{"formula": "ZnAgAu2", "sg": "R-3m", "case": "(11-20) surface plane, 7.2 Å slab", "xc": "DFT (PBEsol)", "remark": "doubtful", "near-Fermi-level density of states (DOS, window half-width ≈ 0.2 eV) [states/eV per atom]": 0.347}
{"formula": "GaZn2Sc3", "sg": "P-3m1", "case": "(11-20) surface plane, 7.0 Å slab", "xc": "DFT (PBEsol)", "near-Fermi-level density of states (DOS, window half-width ≈ 0.2 eV) [states/eV per atom]": 0.884}
{"formula": "GaAuCa", "sg": "C2/m", "case": "(100) surface plane, 7.7 Å slab", "xc": "HSE06 hybrid DFT", "near-Fermi-level density of states (DOS, window half-width ≈ 0.2 eV) [states/eV per atom]": 0.493}
{"formula": "CaCu2Al", "sg": "R-3m", "case": "(11-20) surface, 12.6 Å film", "xc": "r2SCAN meta-GGA", "near-Fermi-level density of states (DOS, window half-width ≈ 0.2 eV) [states/eV per atom]": 0.521}
{"formula": "IrAuSn4", "case": "(101) film, about 11 Å thick ({111} on the underlying cubic axes), with In for the outermost Sn", "xc": "HSE06 hybrid DFT", "near-Fermi-level density of states (DOS, window half-width ≈ 0.2 eV) [states/eV per atom]": 0.401}
{"formula": "ordered W0.5Mo0.5", "sg": "Fd-3m", "case": "(111) surface plane, 3.6 Å slab", "xc": "r2SCAN meta-GGA", "near-Fermi-level density of states (DOS, window half-width ≈ 0.2 eV) [states/eV per atom]": 1.934}
{"formula": "La2Sr", "sg": "P-3m1", "case": "(10-10) surface plane, 16.4 Å slab", "xc": "HSE06 hybrid DFT", "near-Fermi-level density of states (DOS, window half-width ≈ 0.2 eV) [states/eV per atom]": 1.113}
{"formula": "MnSr3N3", "sg": "P63/m", "case": "(0001) surface plane, 13.0 Å slab", "xc": "DFT (PBEsol)", "remark": "doubtful", "near-Fermi-level density of states (DOS, window half-width ≈ 0.2 eV) [states/eV per atom]": 0.464, "spin polarization near the Fermi level [%]": 66.88}
{"formula": "InAg3", "sg": "Pmmn", "xc": "WC", "near-Fermi-level density of states (DOS, window half-width ≈ 0.2 eV) [states/eV per atom]": 0.312}
{"formula": "BiSnIn", "sg": "I4mm", "case": "(100) surface plane, 9.0 Å slab", "xc": "HSE06 hybrid DFT", "remark": "doubtful", "near-Fermi-level density of states (DOS, window half-width ≈ 0.2 eV) [states/eV per atom]": 0.451}
{"formula": "MoV2Ge6", "sg": "C222", "case": "(001) surface plane, 19.7 Å slab", "xc": "BLYP", "near-Fermi-level density of states (DOS, window half-width ≈ 0.2 eV) [states/eV per atom]": 0.623, "spin polarization near the Fermi level [%]": -0.14, "maximum local spin moment [μB]": 1.454}
{"formula": "TiAu4", "sg": "I4/m", "case": "(100) surface, 12.9 Å film", "xc": "DFT (PBEsol)", "near-Fermi-level density of states (DOS, window half-width ≈ 0.2 eV) [states/eV per atom]": 0.534}